Simulation summary

With rev-vdW-DF2, we obtain for Ta3W2Mo3 [Pmmm] (+2% biaxial strain in the (001) plane) a volume of 17 Å³/atom.
With LDA, we obtain for NaHf2Cl6 [P-31m] a density of states within about 0.2 eV of the Fermi level of 0.842 states/eV per atom.
Calculations on Nb2Mn3Au [P6_3/mmc] with PBEsol+SOC yield a density of states within about 0.4 eV of the Fermi level of 1.038 states/eV per atom.
Calculations on TiCu5 [F-43m] (ε_[110] = +1%, uniaxial) with EAM (force field) yield a volume of 13 Å³/atom.